DFT results

r2SCAN+rVV10 predicts that FrHgAs (No. 194) has a V_zz at the Hg nucleus of 50.3 ×10²¹ V/m², an EFG asymmetry (Hg) of 0.00, an absolute value of eQV_zz/h at the mercury nucleus of 471 MHz and a maximum mercury nuclear quadrupole resonance (NQR) frequency of 236 MHz.

r2SCAN with spin–orbit coupling predicts that PdPt2Ag (R-3m) has a m_orb(Pd) for M ∥ c of 0.039 μ_B, a m_orb(Pt) for M ∥ c of 0.029 μ_B, an orbital moment of Pd for a-axis magnetisation of 0.010 μ_B and an orbital moment of Pt for a-axis magnetisation of 0.047 μ_B.

r2SCAN+rVV10 predicts that Ac3AuSiS7 (No. 173) has a V_zz at the Au nucleus of 35.7 ×10²¹ V/m², an EFG asymmetry (Au) of 0.00, an absolute value of eQV_zz/h at the gold nucleus of 473 MHz and a maximum gold nuclear quadrupole resonance (NQR) frequency of 236 MHz.

DFT (r2SCAN) gives UIr3B2 (P6/mmm) a V_zz at the Ir nucleus of 9.00 ×10²¹ V/m², an EFG asymmetry (Ir) of 0.92, an absolute value of eQV_zz/h at the iridium nucleus of 178 MHz and a maximum iridium nuclear quadrupole resonance (NQR) frequency of 101 MHz.

r2SCAN+rVV10 with HSE06 band edges gives the PbS(100)/InN(11-20) heterojunction (remark: this method missed its lab check) a conduction band offset ΔE_c (positive if lower in InN) of 0.99 eV.

DFT (r2SCAN) gives a neutral vacancy on the Si sublattice in SrTiSi2O7 (No. 63) (in the silicon-rich limit) a formation energy of the unrelaxed defect of 16.06 eV and a change in net magnetisation of 2 μ_B.

r2SCAN+rVV10 gives a neutral vacancy on the Ru sublattice in AgRuF7 (No. 14) (in the ruthenium-rich limit) a formation energy of the unrelaxed defect of 15.35 eV.

DFT (r2SCAN) predicts that CaPt2Al3 (No. 191) has a V_zz at the Pt nucleus of 10.4 ×10²¹ V/m² and an EFG asymmetry (Pt) of 0.84.

r2SCAN+U predicts that CoV5O12 (No. 1) has a root-mean-square displacement of Co along one axis at 0 K of 0.044 Å, a root-mean-square displacement of V along one axis at 0 K of 0.041 Å and a root-mean-square displacement of O along one axis at 0 K of 0.065 Å.

DFT (r2SCAN) predicts that SrAgGa2Ge (Imm2) has a universal anisotropy index A^U of 0.24.

r2SCAN with HSE06 band edges gives Al on the Pb site in BaPbF6 (No. 148) (growth conditions most conducive to defect formation) (remark: further charges may be stable) an energy of defect formation with the Fermi level at the gap centre of 0.91 eV.

DFT (r2SCAN) predicts that K3Y(BO3)2 (No. 58) (temp. 300 K) has a κ_L along a in a single 100 nm grain of 0.95 W/(m·K) and a single-grain lattice thermal conductivity κ_l (c axis, 100 nm grain) of 1.3 W/(m·K).